Calculated properties

[PBEsol on HSE06 geometries] ferroelectric orthorhombic HfO₂, Si–Si complex (SiHf–SiHf), charge +1, spin 1/2, about C1 symmetry, nucleus: O with 1 Si at 1.81 Å and 2 Hf at 2.32 to 2.65 Å, with the most spin (remark: a lower, rearranged state exists; the electron may be partly the host's own): ¹⁷O isotropic hyperfine coupling constant = -27.8 MHz, ¹⁷O anisotropic HFCC A_aniso (A∥ = A_iso + 2A_aniso) = -89.7 MHz, oxygen-17 quadrupole coupling constant (QCC) = -7.16 MHz, site spin magnetisation (Voronoi-cell integration) = 0.572 electrons
[DD-PBE0 on HSE06 geometries] α-Al₂O₃, Ni substitutional on Al (NiAl), charge -2, spin 1/2, about C1 symmetry, nucleus: O with 3 Al at 1.78 to 1.86 Å and 1 Ni at 1.98 Å, 1.98 Å from the atom with the most spin: ¹⁷O isotropic hyperfine coupling constant = -9.52 MHz, ¹⁷O anisotropic HFCC A_aniso (A∥ = A_iso + 2A_aniso) = -2.63 MHz, oxygen-17 quadrupole coupling constant (QCC) = 2.15 MHz, site spin magnetisation (Voronoi-cell integration) = 0.006 electrons